Simulation summary

Calculations on Zn5MgTe6 (P3m1, trigonal) with PBEsol yield a hole mass (harmonic mean over directions) of 0.248 m_e, a shear modulus (Hill average) of 20.28 GPa, a Young's modulus (Hill average) of 53.19 GPa, an elastic constant C11 of 76.45 GPa and an elastic constant C12 of 34.95 GPa.
Calculations on Hf3Zn2In (P4/mmm) (+1% uniaxial strain along [001], other dimensions held) with r²SCAN yield a mean distance to the nearest neighbour of 2.901 Å, a shortest distance from In to its first shell of neighbours of 3.039 Å and a longest distance from In to its first shell of neighbours of 3.190 Å.
Calculations on Ru2MoNb3 (Cmmm, orthorhombic) with HSE06 yield a computed band gap of 0.00 eV.
Calculations on CdSiCl6 (R-3, rhombohedral) with HSE06 yield a computed band gap of 3.63 eV.
With HSE06, we obtain for ordered ScAgAl0.75In0.25 (Imm2, orthorhombic) a density of states within about 0.4 eV of the Fermi level of 0.514 states/eV per atom, a highest zone-centre vibration of the computed cell of 310.1 cm⁻¹ and an energy of mixing from ScAgIn and ScAgAl in the P-6m2 structure of 3.400 meV/atom.
With PET-MAD-S 1.6 (machine-learned potential), we obtain for ZnCaAsF (P4/nmm, tetragonal) an energy of formation of -2.08 eV per atom.
With r²SCAN, we obtain for ordered PbSn0.5Si0.5As2 (I-4, tetragonal) a volume of 27.7 Å³ per atom.
With r²SCAN, we obtain for Al5N3PAs (Imm2, orthorhombic) a density of 3.338 g/cm³, a mean distance to the nearest neighbour of 2.067 Å, a lattice constant a of 3.473 Å, a lattice constant b of 3.474 Å, a lattice constant c of 23.33 Å and a mean distance from the Al site to its first shell of neighbours of 2.080 Å.
With PBEsol, we obtain for SnSi4Ge2C (Cm, monoclinic) (-3% biaxial strain parallel to (001)) (remark: doubtful) an energy relative to the unstrained cell of 16.17 meV/atom.
Calculations on SnZr4PN2 (P-6m2, hexagonal) with MACE-MPA-0 (machine-learned potential) yield a bulk modulus of 168 GPa.
Calculations on ordered La2Ti2Si0.5Ge0.5O9 (Cm, monoclinic) with MACE-MPA-0 (machine-learned potential) yield a highest zone-centre vibration of the computed cell of 990.7 cm⁻¹.
Calculations on chalcopyrite AlAgSe2 with r²SCAN (remark: without LO-TO splitting) yield a top optical phonon of 360 cm⁻¹.